Q: What does r2SCAN+rVV10 give for H2 adsorbed on α-cristobalite SiO2(101) with 4.9 Si-CH3 per nm² (coverage 0.61 per nm², intact)?
A: The E_def,surf is 0.00 eV, the adsorbate deformation energy is 0.00 eV, the interaction energy of the deformed adsorbate and surface is -0.05 eV, the non-local dispersion part of the adsorption energy is -0.03 eV, the change in zero-point energy upon adsorption is 0.05 eV and the maximum adsorbate vibrational wavenumber (harmonic approximation) is 4389 cm-1.